First-principles data

K2MnS2 in Ibam by DFT (PBEsol) -> longest S–X distance (X = first-shell neighbor) 2.405 Å
marcasite ferrous disulfide in Pnnm, No. 58, -2% isotropic strain within the (001) plane by DFT (PBE) -> longest S–X distance (X = first-shell neighbor) 2.234 Å, lattice strain perpendicular to the (001) planes 1.031 %
Pb4SSeTe2 in Pmm2, +0.8% biaxial strain in the (001) plane by DFT (PBE) -> longest S–X distance (X = first-shell neighbor) 3.226 Å, lattice strain perpendicular to the (001) planes -0.577 %
Mn3SSe2 in C2/m, +3% biaxial strain in the (010) plane by DFT (PBEsol) -> longest S–X distance (X = first-shell neighbor) 2.683 Å, lattice strain perpendicular to the (010) planes -2.113 %
PtPdTe$_2$S$_2$ in Pm, No. 6, +0.8% isotropic strain within the (001) plane by r2SCAN+D3(BJ) -> longest S–X distance (X = first-shell neighbor) 2.571 Å, lattice strain perpendicular to the (001) planes -5.333 %
Zn$_3$SSe$_2$ in Cmc2$_1$, No. 36, -1.5% isotropic strain within the (100) plane by DFT (r2SCAN) -> longest S–X distance (X = first-shell neighbor) 2.329 Å, lattice strain perpendicular to the (100) planes 1.277 %
Pb$_8$S$_7$Se in P2/m, No. 10, +0.75% isotropic strain within the (001) plane by DFT (r2SCAN) -> longest S–X distance (X = first-shell neighbor) 3.017 Å, lattice strain perpendicular to the (001) planes -0.794 %
W$_3$SnS$_6$Se$_2$ in Pm, No. 6, +3% isotropic strain within the (001) plane by PBE+D3(BJ) -> longest S–X distance (X = first-shell neighbor) 2.637 Å, lattice strain perpendicular to the (001) planes -1.198 %
CdZn$_5$S$_6$ in Cm, No. 8, +1.6% isotropic strain within the (100) plane by DFT (PBE) -> longest S–X distance (X = first-shell neighbor) 2.557 Å, lattice strain perpendicular to the (100) planes -1.304 %
Sb$_4$S$_3$Te$_3$ in C2/m, No. 12, uniaxially strained by +1.2% along [001] by PBE+D3(BJ) -> longest S–X distance (X = first-shell neighbor) 3.110 Å, average transverse strain -0.362 %
Ge$_2$SSe in Pmn2$_1$, No. 31, -1% isotropic strain within the (010) plane by rev-vdW-DF2 -> longest S–X distance (X = first-shell neighbor) 2.483 Å
MoCrO$_5$S in Pm, No. 6, -0.5% isotropic strain within the (001) plane by PBE+D3(BJ) -> longest S–X distance (X = first-shell neighbor) 1.998 Å, lattice strain perpendicular to the (001) planes 0.384 %
W$_2$Mo$_2$STe$_7$ in Pm, No. 6, uniaxially strained by +1% along [100] by rev-vdW-DF2 -> longest S–X distance (X = first-shell neighbor) 2.457 Å, average transverse strain -0.204 %
HgZnS$_2$ in P2, No. 3, uniaxially strained by +1.2% along [001] by DFT (PBEsol) -> longest S–X distance (X = first-shell neighbor) 2.612 Å, average transverse strain -0.461 %
V$_2$SeS in Pmmn, No. 59, -1.6% isotropic strain within the (010) plane by DFT (PBEsol) -> longest S–X distance (X = first-shell neighbor) 2.314 Å, lattice strain perpendicular to the (010) planes 1.137 %
Mn$_2$ZnS$_3$ in Immm, No. 71, uniaxially strained by +3% along [001] by DFT (PBEsol) (remark: not the ground state) -> longest S–X distance (X = first-shell neighbor) 2.528 Å, average transverse strain -0.630 %
PbSnSTe in Pmm2, +1% biaxial strain in the (001) plane by DFT (LDA) -> longest S–X distance (X = first-shell neighbor) 3.072 Å, lattice strain perpendicular to the (001) planes -0.821 %
MnNiP2S6 in C2, -1.2% biaxial strain in the (001) plane by rev-vdW-DF2 -> longest S–X distance (X = first-shell neighbor) 2.041 Å, lattice strain perpendicular to the (001) planes 0.517 %
Cs$_2$MnS$_2$ in Ibam, No. 72, uniaxially strained by +1% along [001] by DFT (PBE) -> longest S–X distance (X = first-shell neighbor) 2.458 Å, average transverse strain -0.306 %
BaVO$_2$S in Pmm2, No. 25, uniaxially strained by +0.75% along [010] by DFT (PBEsol) -> longest S–X distance (X = first-shell neighbor) 2.352 Å
PbZrS$_3$ in Pnma, No. 62, -1.2% isotropic strain within the (010) plane by DFT (PBE) -> longest S–X distance (X = first-shell neighbor) 2.918 Å, lattice strain perpendicular to the (010) planes 0.361 %
Sn$_4$Se$_5$S$_3$ in Cm, No. 8, uniaxially strained by +3% along [001] by PBE+D3(BJ) -> longest S–X distance (X = first-shell neighbor) 2.619 Å, average transverse strain -0.276 %
CdZn3S2Te2 in Cmm2 by DFT (r2SCAN) -> longest S–X distance (X = first-shell neighbor) 2.569 Å
paraelectric antimony sulphoiodide in Pnma, No. 62 by r2SCAN+D3(BJ) -> longest S–X distance (X = first-shell neighbor) 2.693 Å